| crystal | space group | method | result |
|---|---|---|---|
| Li4SmTb3Se8 | R-3m | r²SCAN | electron mass (in the ab plane) 0.44 m_e; electron mass (along c) 0.56 m_e |
| Cs3MoSe3 | C2/m | r2SCAN+rVV10 | electron mass (at 9° from the normal to the ab plane) 1.5 m_e; electron mass (along b) 2.8 m_e; electron mass (at 9° from a) 3.4 m_e |